Calculated properties

## SrGa2S4 (I422)
PET-OMat-S (machine-learned potential) results
shear modulus (Hill average): 20.63 GPa
Young's modulus (Hill average): 51.75 GPa
elastic constant C11: 53.20 GPa
elastic constant C12: 23.74 GPa
elastic constant C13: 16.29 GPa
elastic constant C33: 106.3 GPa

## Cu2BiO4 (No. 15), substitutional Se on the Bi site (Se_Bi), 1 in 4
HSE results
density of states within about 0.4 eV of the Fermi level: 0.005 states/eV per atom
net spin moment of the cell: 5 μB
largest spin moment on one atom: 0.727 μB

## Cd2ZnWO6(010) surface (No. 14), 11.0 Å film
PET-MAD-S 1.6+D3(BJ) (machine-learned potential) results
surface energy: 1.1 J/m2

## Cs3MnH5 (No. 140)
mBEEF results
largest spin moment on one atom: 4.345 μB

## AgCu9(110) surface (No. 123), 5.5 Å film
PET-OMAD-S (machine-learned potential) results
surface energy: 1.7 J/m2

## Fe2TlSnO6 (No. 146), substitutional Co on the Fe site (Co_Fe) (site 2 of 2), 1 in 8
PBEsol+DMFT results
largest lasting moment of a d shell in the paramagnet: 4.748 μB
largest instantaneous moment of a d shell: 4.772 μB

## NaMn3O6(010) surface (No. 12), 8.4 Å film
HSE results
electron affinity: 3.7 eV

## Si13C (No. 44)
r²SCAN results
lattice constant a: 3.736 Å
lattice constant b: 26.32 Å
lattice constant c: 5.278 Å

## VSe (No. 63)
DFT-LDA results
largest spin moment on one atom: 2.106 μB

## anti-rutile Ti2N(101) surface, 7.7 Å film
GGA-PBEsol results
work function: 3.0 eV

## Ga3BP4 (No. 38), neutral P self-interstitial (P_i), 32-atom cell, from the pure elements
GGA-PBEsol results
formation energy: 0.9 eV

## chalcopyrite CdSnAs2 (No. 122), substitutional W on the Cd site (W_Cd), 1 in 8
HSE results
calculated gap between filled and empty levels: 0.000 eV